{"formula": "Ti on Hf's site in a stack of monoclinic HfO2(010) between TiN(001) electrodes with 3.7 more O per nm²", "case": "monoclinic HfO2 region, 3.2 Å away from the last atomic plane of the electrode at interface 1, bonded to 6×O, 9.4×10¹³ cm⁻²", "xc": "HSE", "remark": "one site in one model; only its sign was checked against measurements", "electron barrier shift (positive for an increase in effective work function) [eV]": 0.02}